{"compound": "scheelite-type NaReO4", "system": "(001) slab, 8.7 Å film", "method": "AM05", "surface energy σ [J m⁻²]": 0.17}
{"compound": "Zr-Ni-Cu-Ga compound Zr2Ni3CuGa2", "space_group": "#156", "system": "(11-20) slab, 10.2 Å film", "method": "DFT-r2SCAN", "surface energy σ [J m⁻²]": 2.06}
{"compound": "BaAgGaGe2", "space_group": "I-4m2", "system": "(100) surface, 9.2 Å film", "method": "PET-MAD-S 1.6 (machine-learned potential)", "surface energy σ [J m⁻²]": 0.71}
{"compound": "Rb4Hg2O (rubidium mercury oxide)", "space_group": "#12", "system": "(110) slab, 4.1 Å film", "method": "HISS", "remark": "doubtful: it includes the strain energy of another functional's geometry", "surface energy σ [J m⁻²]": 0.19}
{"compound": "SrY2S3", "space_group": "P-3m1", "system": "(11-20) surface, 5.9 Å film", "method": "DFT-HSE06", "remark": "doubtful: it includes the strain energy of another functional's geometry", "surface energy σ [J m⁻²]": 1.01}
{"compound": "W-Mo compound W2Mo9", "space_group": "#12", "system": "(100) slab, 9.6 Å film", "method": "SOGGA", "remark": "doubtful: it includes the strain energy of another functional's geometry", "surface energy σ [J m⁻²]": 3.62}
{"compound": "Ca-Pt-Ga compound CaPt2Ga2", "space_group": "#129", "system": "(100) slab, 8.2 Å film", "method": "r²SCAN+rVV10", "surface energy σ [J m⁻²]": 1.38}
{"compound": "MnNi3", "space_group": "P63/mmc", "system": "(0001) surface, 8.1 Å film", "method": "MEAM (force field)", "surface energy σ [J m⁻²]": 1.53}
{"compound": "Pu-Pd-In compound Pu2Pd2In", "space_group": "#127", "system": "(100) slab, 3.7 Å film", "method": "PET-OMat-S (machine-learned potential)", "remark": "not the ground state", "surface energy σ [J m⁻²]": 1.06}
{"compound": "Sr2GdO4 (strontium gadolinium oxide)", "space_group": "#55", "system": "(010) slab, 5.0 Å film", "method": "DFT-PBEsol", "surface energy σ [J m⁻²]": 0.98}
{"compound": "Ga4 Hg1 Sb4 Te1", "space_group": "#160", "system": "(11-20) slab, 4.4 Å film", "method": "DFT (LDA)", "remark": "doubtful: it includes the strain energy of another functional's geometry", "surface energy σ [J m⁻²]": 0.45}
{"compound": "CrRu3", "space_group": "P-6m2", "system": "(11-20) surface, 6.7 Å film", "method": "SevenNet-l3i5 (machine-learned potential)", "surface energy σ [J m⁻²]": 2.48}
{"compound": "W-Ru-Pt compound W2RuPt", "space_group": "#139", "system": "(100) slab, 3.9 Å film", "method": "DFT-PBEsol", "surface energy σ [J m⁻²]": 3.31}
{"compound": "ordered CsCuS0.5Se0.5", "space_group": "#38", "system": "(010) slab, 10.7 Å film", "method": "PET-OMat-S (machine-learned potential)", "surface energy σ [J m⁻²]": 0.23}
{"compound": "Y-Pt-Ni compound YPtNi", "space_group": "#189", "system": "(10-10) slab, 11.7 Å film", "method": "PET-OMat-S (machine-learned potential)", "surface energy σ [J m⁻²]": 1.46}
{"compound": "YCo2Si2 (yttrium cobalt silicide)", "space_group": "#139", "system": "(100) slab, 11.5 Å film", "method": "rev-vdW-DF2", "remark": "doubtful: it includes the strain energy of another functional's geometry", "surface energy σ [J m⁻²]": 2.39}
{"compound": "Nb-Fe compound Nb2Fe", "space_group": "#139", "system": "(100) slab, 6.2 Å film", "method": "DFT-r2SCAN", "surface energy σ [J m⁻²]": 2.54}
{"compound": "Sr-Sn-Bi compound Sr4Sn2Bi5", "space_group": "#10", "system": "(001) slab, 9.9 Å film", "method": "DFT-r2SCAN", "surface energy σ [J m⁻²]": 0.44}
{"compound": "TiVO4 (titanium vanadium oxide)", "space_group": "#11", "system": "(001) slab, 17.9 Å film", "method": "DFT-PBEsol", "surface energy σ [J m⁻²]": 0.77}
{"compound": "Sr2CdAs2 (strontium cadmium arsenide)", "space_group": "#36", "system": "(100) slab, 4.4 Å film", "method": "DFT-r2SCAN", "surface energy σ [J m⁻²]": 0.82}
{"compound": "FrLuS2 (francium lutetium sulfide)", "space_group": "#166", "system": "(11-20) slab, 6.0 Å film", "method": "DFT-HSE06", "surface energy σ [J m⁻²]": 0.57}
{"compound": "Ti-Ga compound Ti2Ga", "space_group": "#63", "system": "(001) slab, 11.3 Å film", "method": "mBEEF", "remark": "doubtful: it includes the strain energy of another functional's geometry", "surface energy σ [J m⁻²]": 1.88}
{"compound": "ordered Mg0.5Zn0.5Ag", "space_group": "#225", "system": "(110) slab, 11.3 Å film", "method": "MACE-MPA-0 (machine-learned potential)", "surface energy σ [J m⁻²]": 0.78}
{"compound": "Pd4Te (palladium telluride)", "space_group": "#43", "system": "(100) slab, 9.6 Å film", "method": "DFT-PBEsol", "surface energy σ [J m⁻²]": 1.10}